{"formula": "Cd3HgSe2S2", "sg": "Amm2", "xc": "PET-OMat-S (machine-learned potential)", "atomic volume [A^3/atom]": 28}